Simulation summary

wurtzite Al0.75Sc0.25N with O on 6.25% of the anion sites and compensating vacancies on 2.08% of the cation sites, (0001) film at +1% biaxial strain, one quasi-random Al35Sc12N45O3 cell, single domain
functional: r2SCAN
remark: not checked against measurements
piezoelectric constant e33: 2.22 C/m²
piezoelectric constant e31: -0.59 C/m²
piezoelectric constant e15: -0.19 C/m²
piezoelectric constant e31,f of a clamped film: -1.71 C/m²